Simulation summary

Ir<sub>2</sub>Ni (space group #65) by MACE-MPA-0 (machine-learned potential) → energy difference ΔE with respect to the I4/mmm ordered configuration 21.18 meV/atom
LaCu2Ga (space group R-3m) by r²SCAN → DOS within ~0.2 eV of E<sub>F</sub> 0.671 states/eV per atom, ⟨v<sub>F</sub>⟩ 4.336 10⁵ m/s, total energy with respect to the P63/mmc structure -3.86 meV/atom
monoclinic C8NbSi2Ti4W (space group Pm) by HSEsol → DOS within ~0.4 eV of E<sub>F</sub> 0.197 states/eV per atom
LuSiO (space group #166) by r²SCAN → volume per atom 16.3 A^3/atom